{"compound": "SrMgAgSn2", "space_group": "I-4m2", "method": "OFR2", "calculated band gap [eV]": 0.00}
{"compound": "WRu3N4", "space_group": "Pmm2", "method": "MACE-MPA-0 (machine-learned potential)", "remark": "without LO-TO splitting", "maximum zone-center phonon frequency (no LO-TO splitting) [1/cm]": 567}